First-principles data

Crystal & Space group & System & Functional & Remark & ²⁹Si A-tensor principal component of least magnitude [MHz] & ²⁹Si hyperfine parameter A$_{2}$ (principal values ordered by magnitude) [MHz] & ²⁹Si principal hyperfine coupling constant of largest magnitude [MHz] \\
\hline
Si & - & Au-Sb pair (Au$_\text{Si}$–Sb$_\text{Si}$), charge 0, spin 1, about C3v symmetry, nucleus: Si with 3 Si at 2.31 to 2.35 Å and 1 Au at 2.39 Å, 2.39 Å from the atom with the most spin, mean of 3 alike & HSE06 & the ground state is unsure; the isotropic part lacks core polarization & -33.6 & -33.9 & -79.7 \\
4H-SiC & #186 & S-Ti pair (S$_\text{C}$–Ti$_\text{Si}$), 4H polytype, charge +1, spin 1/2, on the quasi-cubic site of C and the quasi-cubic site of Si, about Cs symmetry, nucleus: Si with 4 C at 1.84 to 1.94 Å, 2.7 Å from the atom with the most spin, mean of 2 alike & HSE06 & not fully relaxed; the isotropic part lacks core polarization & -20.5 & -21.5 & -23.9 \\
wurtzite AlN & P63mc & Mg on Al's site next to Si on Al's site, charge +1, spin 1/2, about C1 symmetry, nucleus: Si with 4 N at 1.74 to 1.79 Å, part of the defect, 3.78 Å from the atom with the most spin & HSE06 & the isotropic part lacks core polarization & 0.56 & 1.24 & 1.28 \\
alpha-quartz SiO$_{2}$ & #154 & Zr-Li pair (Zr$_\text{Si}$–Li$_\text{i}$), charge 0, spin 1/2, about C2 symmetry, nucleus: Si with 4 O at 1.59 to 1.62 Å, 3.2 Å from the atom with the most spin, mean of 2 alike & HSE06 & the isotropic part lacks core polarization & -2.49 & -2.94 & -3.87 \\